First-principles data

w-AlN:In with In at 33.3% of cation sites, (0001) film at +1% biaxial strain, one quasi-random Al32In16N48 cell by r2SCAN+rVV10 → crystal density 4.842 g cm⁻³, effective IR-active phonon frequency for E ⊥ c 572 cm⁻¹, effective polar-mode frequency along the c-axis 535 cm⁻¹
gas-phase reaction TiCp2I2 → TiCp2I + I by a collision-limit estimate on ωB97M(2)//PBE0-D3(BJ) (remark: not checked against measurements) → log10 of an upper bound on the high-pressure rate constant in s⁻¹ at 200 °C -4.9, log10 of an upper bound on the high-pressure rate constant in s⁻¹ at 300 °C -1.1, log10 of an upper bound on the high-pressure rate constant in s⁻¹ at 400 °C 1.7
AlSb (F-43m), P on Al's site, neutral, 1e20 defects/cm³, 300 K, relaxation-time approximation by HSE06 (partly with r2SCAN force constants) + T-matrix and Boltzmann transport (remark: the same calculation in r2SCAN missed its lab check; from a small supercell, whose images affect the defect strongly) → ν at 50% cumulative κL 2.2 THz, phonon mean free path (MFP) at which cumulative κ reaches 50% of the total 120 nm
H scission step SiHOC(CH3)(CHC(CH3)(O))* → SiOC(CH3)(CHC(CH3)(O))* + H* on the (10-15) facet of Ru by rev-vdW-DF2 (remark: not checked against measurements; a bond is so stretched that an adsorbate may be little more than its pieces) → surface reaction energy ΔE, each adsorbate in its own cell -0.70 eV
reaction CFBr2I(g) → CBr2I(g) + F(g) by ωB97M-V//ωB97X-D3(BJ) (remark: not checked against measurements) → bond cleavage energy at 0 K 4.42 eV
otherwise H-covered Ge(001)-2×1 under +1.5% in-plane strain, reaction Cl* + H* → HCl(g) (recombinative desorption) at neighbouring atoms of two dimers in one row (Ge-Cl and Ge-H), 2.64 nm² cell by HSE06-D3(BJ)//r2SCAN+rVV10 with a ωB97M-V cluster correction (remark: r2SCAN+rVV10 missed its lab check on barriers; no saddle was found) → activation energy 2.46 eV
a-SiO2 functionalized with OH at 4.1 groups/nm², surface O atom (bonded to Si, and to Zr of the adsorbate; accepting an H bond from O; 0.2 Å below the adsorbate-free surface's top heavy atom) beside reacted ZrCp(NMe2)3 (turned into C11H24N3Zr (with H from the slab, on O)), coverage 0.69 per nm² by PBEsol ΔSCF on r2SCAN+rVV10 geometries (remark: its lab check passed, but had no case like this; one small patch, and a learned potential made the glass; the surface is metastable, as it has a lower form; other products may be lower) → O 1s binding energy (referenced to the vacuum level of the adsorbate-free surface, calibrated to one measured line) 536.25 eV, O 1s binding energy shift relative to the substrate peak -1.91 eV
one H2 molecule on free-standing monolayer h-BN with a single N vacancy, the relaxed defect's two sides differ, and one is called the upper, in its physisorption well on the upper side by rev-vdW-DF2 on r2SCAN+rVV10 geometries (remark: the molecule can also react with the sheet) → total spin magnetic moment 1 μB